Simulation summary

At the spin-polarised G0W0@HSE06 (with PBE+U's spin-orbit coupling added) level, Mn2CdO3 [P-3m1, no. 164] shows a CBM spin splitting (G0W0+SOC, HSE06 starting point) of 0.00 eV and a fundamental gap from one-shot GW on top of HSE06 including spin–orbit effects of 2.06 eV.
At the spin-polarised G0W0@HSE06 (with PBE+U's spin-orbit coupling added) level, CsFeO2 [Fd-3m] shows a CBM spin splitting (G0W0+SOC, HSE06 starting point) of 0.00 eV, a fundamental gap from one-shot GW on top of HSE06 including spin–orbit effects of 5.66 eV and an energy of the lowest unoccupied d state above the CBM (G0W0 on HSE06, with SOC) of 0.34 eV.